First-principles data

Within DFT (PBEsol), a (100) film of Pd2ZnIn2 (about 10 Å thick (on the ordered crystal's own axes), with Tl for the outermost In) is found to have a DOS within ~0.2 eV of E_F of 0.427 states/eV per atom. Within r2SCAN meta-GGA, the Al2CaRh2(100) surface (space group P4/mbm) (11.1-Å-thick slab) is found to have a DOS within ~0.2 eV of E_F of 0.375 states/eV per atom. the CoPdTi2(110) surface (space group P4/mmm) (9.9-Å-thick slab) was studied in DFT-LDA, where its DOS within ~0.2 eV of E_F equals 1.457 states/eV per atom and its highest spin magnetic moment among all atomic sites equals 0.012 μB. Within HSE06 hybrid DFT, the C2FeY2(001) surface (space group C2/m) (5.6-Å-thick slab) is found to have a DOS within ~0.2 eV of E_F of 0.326 states/eV per atom, a spin polarization P close to the Fermi level of 53.15 % and a highest spin magnetic moment among all atomic sites of 2.109 μB. Within HSE12s, the AgSr2(101) surface (space group I4/mcm) (13.2-Å-thick slab) is found to have a DOS within ~0.2 eV of E_F of 0.731 states/eV per atom. AuCuPt2 (space group P63/mmc) was studied in DFT (PBEsol), where its DOS within ~0.2 eV of E_F equals 0.508 states/eV per atom, its isotropic shear modulus μ (Hill approximation) equals 64.57 GPa, its Young's modulus (Voigt–Reuss–Hill average) equals 176.9 GPa, its elastic stiffness c11 equals 373.9 GPa, its elastic stiffness c12 equals 180.8 GPa and its elastic stiffness c13 equals 157.6 GPa. The (10-10) surface of Y2FeCo3 (space group P63/mmc) (13.2 Å film) was studied in DFT (PBEsol), where its DOS within ~0.2 eV of E_F equals 1.129 states/eV per atom, its spin polarization P close to the Fermi level equals -45.05 % and its highest spin magnetic moment among all atomic sites equals 2.248 μB. Within r2SCAN+rVV10, the NbNi3(0001) surface (space group P63/mmc) (8.5-Å-thick slab) is found to have a DOS within ~0.2 eV of E_F of 0.673 states/eV per atom. the PdSiSr(001) surface (space group P213) (13.0-Å-thick slab) was studied in r2SCAN meta-GGA, where its DOS within ~0.2 eV of E_F equals 0.473 states/eV per atom. Within r2SCAN meta-GGA, the AuHfNb(100) surface (space group P4/nmm) (3.4-Å-thick slab) is found to have a DOS within ~0.2 eV of E_F of 0.866 states/eV per atom. Within WC, the MgPd3Sc2(10-10) surface (space group P-3m1) (11.9-Å-thick slab) is found to have a DOS within ~0.2 eV of E_F of 0.609 states/eV per atom. the FeSi2Zr2(010) surface (space group C2/m) (7.7-Å-thick slab) was studied in DFT (PBEsol), where its DOS within ~0.2 eV of E_F equals 0.852 states/eV per atom, its spin polarization P close to the Fermi level equals -3.17 % and its highest spin magnetic moment among all atomic sites equals 1.760 μB. Within mTASK, the HfPd4Sc3(11-20) surface (space group R-3m) (6.9-Å-thick slab) is found to have a DOS within ~0.2 eV of E_F of 0.529 states/eV per atom. Within r2SCAN meta-GGA, Bi2Mg4N (space group I4/mmm) is found to have a DOS within ~0.2 eV of E_F of 0.341 states/eV per atom. Cu8Ni (space group I4/mmm) was studied in r2SCAN meta-GGA, where its DOS within ~0.2 eV of E_F equals 0.306 states/eV per atom. Within DFT (PBEsol), the Ag3Al(11-20) surface (space group P-6m2) (4.3-Å-thick slab) (remark: doubtful) is found to have a DOS within ~0.2 eV of E_F of 0.522 states/eV per atom. Within r2SCAN meta-GGA, the HfInSc2(110) surface (space group P4/mmm) (9.2-Å-thick slab) is found to have a DOS within ~0.2 eV of E_F of 1.010 states/eV per atom. the ordered YGa0.2Al0.8(110) surface (space group P4/mmm) (7.5-Å-thick slab) was studied in r2SCAN+SOC, where its DOS within ~0.2 eV of E_F equals 0.918 states/eV per atom. Within r2SCAN meta-GGA, MgNi2P2 (space group I4/mmm) is found to have a DOS within ~0.2 eV of E_F of 0.408 states/eV per atom. Within HISS, InTe4Y5 (space group I4/m) is found to have a DOS within ~0.2 eV of E_F of 0.323 states/eV per atom. ordered TiW0.5Mo0.5C2 (space group R3m) was studied in r2SCAN meta-GGA, where its DOS within ~0.2 eV of E_F equals 0.339 states/eV per atom. the BaInPd(10-10) surface (space group P-62m) (20.1-Å-thick slab) was studied in DFT (PBEsol), where its DOS within ~0.2 eV of E_F equals 0.633 states/eV per atom. Within HSE06 hybrid DFT, the Nb5S2(110) surface (space group I4/mmm) (11.8-Å-thick slab) is found to have a DOS within ~0.2 eV of E_F of 0.481 states/eV per atom. Within HISS, GeMoSi (space group P4/nmm) is found to have a DOS within ~0.2 eV of E_F of 0.078 states/eV per atom. the Al2LaPd5(100) surface (space group I4/mmm) (6.2-Å-thick slab) was studied in r2SCAN meta-GGA (remark: doubtful), where its DOS within ~0.2 eV of E_F equals 0.330 states/eV per atom. Within r2SCAN meta-GGA, the ThCr2Si2-type Co2Si2Sr(100) surface (space group I4/mmm) (7.8-Å-thick slab) is found to have a DOS within ~0.2 eV of E_F of 0.497 states/eV per atom. the AgAuPt2Sc4(11-20) surface (space group R-3m) (9.3-Å-thick slab) was studied in DFT (PBEsol), where its DOS within ~0.2 eV of E_F equals 0.864 states/eV per atom. Within DFT (PBEsol), a (100) thin film of MnPdSi2Y (thickness: approx. 8 Å) is found to have a DOS within ~0.2 eV of E_F of 0.865 states/eV per atom, a spin polarization P close to the Fermi level of -17.87 % and a highest spin magnetic moment among all atomic sites of 3.070 μB. the Ir3Si2(11-20) surface (space group P-3m1) (7.9-Å-thick slab) was studied in DFT (PBEsol), where its DOS within ~0.2 eV of E_F equals 0.584 states/eV per atom. The (100) surface of ZrIrSi (space group Pnma) (6.5 Å film) was studied in vdW-DF2, where its DOS within ~0.2 eV of E_F equals 0.777 states/eV per atom. Within HSE06 hybrid DFT, FeIrPt6 (space group I4/mmm) is found to have a DOS within ~0.2 eV of E_F of 0.425 states/eV per atom, a spin polarization P close to the Fermi level of 9.81 % and a highest spin magnetic moment among all atomic sites of 3.806 μB. The (101) surface of NiAuIn4 (space group P4/mmm) (3.7 Å film) was studied in r2SCAN+rVV10, where its DOS within ~0.2 eV of E_F equals 0.646 states/eV per atom.